First-principles data

1. HfNiSi2 [P4/nmm], (100) surface, 14.6 Å thick: DFT-PBEsol surface formation energy 2.18 J/m2
2. CsBr2 [C2/m]: mTASK computed band gap 2.97 eV
3. Sc5Ru4In [P4/mmm], (110) surface, 9.1 Å film: DFT (r2SCAN) average nearest-neighbour interatomic distance 2.723 Å, height difference between the highest and lowest nuclei in the film 7.111 Å, separation of the closest pair of atoms 2.617 Å
4. TiWCu [P4/nmm]: rMS-RPBEl density of states within about 0.2 eV of the Fermi energy 0.503 states/eV per atom
5. Nb2VC2 [P4/mbm]: DFT-PBEsol aggregate shear-wave velocity V_S 4.634 km/s, Debye temperature Θ_D from the average sound velocity 691.4 K
6. Cr2MnZnF8 [C2/m], (100) surface, 10.2 Å film: vdW-DF2 (remark: not the ground state) magnetic moment 1.06 μB/atom
7. HfTi3Au4 [Fmm2]: DFT (r2SCAN) volumetric mass density 13.16 g/cm3, average nearest-neighbour interatomic distance 2.838 Å, a-axis lattice constant 6.063 Å, b-axis length 9.318 Å, unit-cell edge length c 9.914 Å, mean interatomic distance between titanium and its 12 nearest neighbouring atoms 2.921 Å
8. Co2Cu2Al [I4/mmm], (001) surface, 14.2 Å thick: DFT (LDA) magnetic moment 0.25 μB/atom